We ran r2SCAN on HSE06 geometries on the N-N pair (N_O–N_O) in hexagonal germanium oxide (charge -1, spin 1/2, about C1 symmetry, nucleus: Ge with 1 N at 1.75 Å and 3 O at 1.77 to 1.79 Å, 4.39 Å from the atom with the most spin) (remark: this charge is never the stable one) and found that its quadrupole coupling eQVzz/h of ⁷³Ge is 55.5 MHz and its net spin on the atom (in its Voronoi cell) is 0.011 electrons.